pristine Ru(0001), surface Ru atom (bonded to 9 Ru, and to C of the adsorbate; 0.1 Å above the adsorbate-free surface's top heavy atom) beside reacted CoCp(CO)2 (split into C6H5CoO (on Ru) and CO (on Ru)), coverage 0.99 per nm² by PBEsol ΔSCF on r2SCAN+rVV10 geometries (remark: its lab check passed, but had no case like this; other products may be lower) => Ru 3d5/2 binding energy (referenced to the Fermi level, calibrated to one measured line) 279.91 eV, Ru 3d5/2 CLS relative to the substrate component -0.09 eV
bare RuAl(110), surface Ru atom (bonded to 6 Al and 4 Ru, and to C and O of the adsorbate; 0.1 Å above the adsorbate-free surface's top heavy atom; one of 2 alike) beside intact adsorbed Co(CO)3(NO), coverage 1.00 per nm² by RPBE ΔSCF on r2SCAN+rVV10 geometries (remark: its lab check passed, but had no case like this; its calibration, in a metal, may not carry over; at best metastable, as a reacted form is lower) => Ru 3d5/2 binding energy (referenced to the Fermi level, calibrated to one measured line) 278.88 eV